La on Si's site near the interface of amorphous La2O3 on amorphous SiO2, 2.7 Å into the amorphous SiO2 from interface 1, at a site bonded to 4 O / HISS (remark: one site in one model; shallow levels aren't counted; includes a wider rearrangement of the stack) / thermodynamically stable charge state for all Fermi levels in the gap of amorphous La2O3: -1 e